Simulation summary

Task: estimate the r²SCAN result for CuHfInO₄ (No. 74) (remark: doubtful: a reported test of magnetic order or of stability may not show what is said of it).
Answer: density 8.271 g/cm³, mean distance to the nearest neighbour 1.994 Å, lattice constant a 6.508 Å, lattice constant b 7.177 Å and lattice constant c 7.235 Å

Task: estimate the r²SCAN result for Cu₃InY₄ (No. 229).
Answer: density 6.077 g/cm³, mean distance to the nearest neighbour 3.084 Å, lattice constant a 7.122 Å, mean distance from Cu to its 8 nearest neighbours 3.084 Å and mean distance from In to its 8 nearest neighbours 3.084 Å

Q: What does r²SCAN give for Al₁₂Hf₃Zr (No. 38)?
A: The density is 5.832 g/cm³, the mean distance to the nearest neighbour is 2.814 Å, the lattice constant a is 5.634 Å, the lattice constant b is 5.635 Å, the lattice constant c is 17.05 Å and the mean distance from Zr to its 12 nearest neighbours is 2.891 Å.

Task: estimate the PBEsol result for Au₂CuSc₃Si₃ (No. 38).
Answer: density 7.670 g/cm³, mean distance to the nearest neighbour 2.550 Å, lattice constant a 3.943 Å, lattice constant b 11.46 Å, lattice constant c 6.485 Å and mean distance from Cu to its 12 nearest neighbours 2.815 Å

Task: estimate the r²SCAN result for AlIn2GaAs3P (Cm).
Answer: density 4.869 g/cm³, mean distance to the nearest neighbour 2.470 Å, lattice constant a 8.219 Å, lattice constant b 8.245 Å, lattice constant c 5.859 Å and β of the conventional cell 90.00 °

Q: What does PBEsol give for AlBCaO₆Sn (No. 146)?
A: The density is 4.113 g/cm³, the mean distance to the nearest neighbour is 1.682 Å, the lattice constant a is 5.054 Å, the lattice constant c is 16.02 Å, the mean distance from B to its 3 nearest neighbours is 1.414 Å and the mean distance from Al to its 3 nearest neighbours is 1.731 Å.

Q: What does PBE give for HfGeSi4N8 (Pm)?
A: The density is 4.690 g/cm³, the mean distance to the nearest neighbour is 1.774 Å, the lattice constant a is 7.962 Å, the lattice constant b is 3.036 Å, the lattice constant c is 7.994 Å and the β of the conventional cell is 119.4 °.

Q: What does PBEsol give for Cu2HfZr3 (Cm)?
A: The density is 8.602 g/cm³, the mean distance to the nearest neighbour is 2.630 Å, the lattice constant a is 10.41 Å, the lattice constant b is 3.200 Å, the lattice constant c is 8.054 Å and the β of the conventional cell is 123.6 °.

Task: estimate the PBE result for TaNb3Bi4 (C2).
Answer: density 11.60 g/cm³, mean distance to the nearest neighbour 2.883 Å, lattice constant a 5.435 Å, lattice constant b 12.56 Å, lattice constant c 5.436 Å and β of the conventional cell 90.28 °

Task: estimate the PBEsol result for AsGa₂In₂P₂Sb (No. 8).
Answer: density 5.117 g/cm³, mean distance to the nearest neighbour 2.475 Å, lattice constant a 13.86 Å, lattice constant b 4.143 Å, lattice constant c 7.206 Å and β of the conventional cell 100.0 °

Q: What does PBEsol give for Zr3TaC4 (Pm-3m)?
A: The density is 8.555 g/cm³, the mean distance to the nearest neighbour is 2.302 Å, the lattice constant a is 4.604 Å, the mean distance from Zr to its 6 nearest neighbours is 2.302 Å and the mean distance from Ta to its 6 nearest neighbours is 2.302 Å.

Q: What does PBEsol give for GePt₂Si (No. 26)?
A: The density is 13.10 g/cm³, the mean distance to the nearest neighbour is 2.435 Å, the lattice constant a is 3.665 Å, the lattice constant b is 5.999 Å, the lattice constant c is 5.659 Å and the mean distance from Si to its 8 nearest neighbours is 2.648 Å.

Q: What does PBEsol give for OS₆SeZn₈ (No. 216)?
A: The density is 4.529 g/cm³, the mean distance to the nearest neighbour is 2.226 Å, the lattice constant a is 10.59 Å, the mean distance from Se to its 4 nearest neighbours is 2.375 Å and the mean distance from O to its 4 nearest neighbours is 2.082 Å.

Task: estimate the r²SCAN result for Nb2O5 (Cm).
Answer: density 4.915 g/cm³, mean distance to the nearest neighbour 1.916 Å, lattice constant a 12.69 Å, lattice constant b 7.002 Å, lattice constant c 7.159 Å and β of the conventional cell 122.1 °
In the lab, Nb2O5 (phase not stated) shows a density of 4.55 g/cm³.

Q: What does PBEsol give for Si5Ge3 (P-43m)?
A: The density is 3.552 g/cm³, the lattice constant a is 5.512 Å, the mean distance from Si to its 4 nearest neighbours is 2.382 Å and the mean distance from Ge to its 4 nearest neighbours is 2.395 Å.

Q: What does PBE give for C₂NPZr₆ (No. 146)?
A: The density is 6.242 g/cm³, the mean distance to the nearest neighbour is 2.324 Å, the lattice constant a is 5.900 Å, the lattice constant c is 16.32 Å, the mean distance from N to its 6 nearest neighbours is 2.302 Å and the mean distance from P to its 6 nearest neighbours is 2.525 Å.

Q: What does PBE give for Hf₃P₂S₂Se (No. 38)?
A: The density is 7.696 g/cm³, the mean distance to the nearest neighbour is 2.571 Å, the lattice constant a is 3.552 Å, the lattice constant b is 12.54 Å, the lattice constant c is 7.174 Å and the mean distance from S to its 3 nearest neighbours is 2.494 Å.

Q: What does PBE give for Hf₂NbO₈Ti (No. 119)?
A: The density is 8.255 g/cm³, the mean distance to the nearest neighbour is 2.155 Å, the lattice constant a is 5.008 Å, the lattice constant c is 10.04 Å, the mean distance from Nb to its 8 nearest neighbours is 2.147 Å and the mean distance from Ti to its 8 nearest neighbours is 2.155 Å.

Q: What does PBEsol give for Ge₂NiPd₂PtSi₂ (No. 6)?
A: The density is 9.496 g/cm³, the mean distance to the nearest neighbour is 2.407 Å, the lattice constant a is 5.539 Å, the lattice constant b is 3.522 Å, the lattice constant c is 5.989 Å and the β of the conventional cell is 90.55 °.

Task: estimate the PBE result for HgS₇SeZn₇ (No. 6).
Answer: density 4.666 g/cm³, mean distance to the nearest neighbour 2.377 Å, lattice constant a 6.800 Å, lattice constant b 3.911 Å, lattice constant c 12.87 Å and β of the conventional cell 90.01 °

Task: estimate the PBEsol result for Al3GaN2P2 (Pm).
Answer: density 3.360 g/cm³, mean distance to the nearest neighbour 2.021 Å, lattice constant a 5.585 Å, lattice constant b 3.441 Å, lattice constant c 6.190 Å and β of the conventional cell 90.38 °

Task: estimate the PBE result for Ta2NbSi6 (C222).
Answer: density 7.834 g/cm³, mean distance to the nearest neighbour 2.583 Å, lattice constant a 4.807 Å, lattice constant b 8.329 Å, lattice constant c 6.600 Å and mean distance from Ta to its 10 nearest neighbours 2.714 Å

Q: What does PBEsol give for AsPTa₂ (No. 38)?
A: The density is 11.99 g/cm³, the mean distance to the nearest neighbour is 2.534 Å, the lattice constant a is 6.841 Å, the lattice constant b is 9.914 Å, the lattice constant c is 5.733 Å and the mean distance from As to its 6 nearest neighbours is 2.598 Å.

Q: What does PBE give for CuAlHf2O6 (R3)?
A: The density is 7.998 g/cm³, the mean distance to the nearest neighbour is 1.989 Å, the lattice constant a is 5.323 Å, the lattice constant c is 13.80 Å and the mean distance from Hf to its 6 nearest neighbours is 2.117 Å.